Calculated properties

Q: What does HSE06 give for As2Cu2Sn (space group I-42d, No. 122)?
A: The N(E) within ~0.2 eV of E_F is 0.044 states/eV per atom.

Q: What does LDA give for CrFe2NZn (space group P4/mmm, No. 123)?
A: The N(E) within ~0.2 eV of E_F is 1.024 states/eV per atom, the electron spin polarization in an energy window around E_F is 19.11 % and the largest single-site spin moment (m_max) is 0.992 Bohr magnetons.

Task: estimate the LDA result for WC-type CMo (+1% [1-100] uniaxial strain).
Answer: N(E) within ~0.2 eV of E_F 0.210 states/eV per atom, mean Fermi speed 5.767 10⁵ m/s, strain energy per atom 1.895 meV per atom and σ_uniaxial (tensile > 0) 6.107 GPa

Task: estimate the MVS result for AuCo2Sn (space group P4/mmm, No. 123) (-1% (100) biaxial strain).
Answer: N(E) within ~0.2 eV of E_F 1.124 states/eV per atom, mean Fermi speed 2.569 10⁵ m/s, electron spin polarization in an energy window around E_F -64.31 % and largest single-site spin moment (m_max) 1.382 Bohr magnetons

Task: estimate the vdW-DF3-opt1 result for PbS2Se2W (space group P-3m1, No. 164).
Answer: N(E) within ~0.2 eV of E_F 0.423 states/eV per atom

Q: What does HLE17 give for LaYNi4Ga2 (space group P-6m2) (+2.4% biaxial strain in the (0001) plane)?
A: The N(E) within ~0.2 eV of E_F is 0.714 states/eV per atom.

Task: estimate the PBEsol result for Eu2SiN2O2 (space group P-3m1) (at 2 GPa).
Answer: N(E) within ~0.2 eV of E_F 1.451 states/eV per atom, electron spin polarization in an energy window around E_F 99.65 % and largest single-site spin moment (m_max) 6.010 Bohr magnetons

Q: What does vdW-DF-cx give for Co8Ir (space group I4/mmm, No. 139) (at 16 GPa)?
A: The N(E) within ~0.2 eV of E_F is 1.485 states/eV per atom, the electron spin polarization in an energy window around E_F is -17.06 % and the largest single-site spin moment (m_max) is 1.415 Bohr magnetons.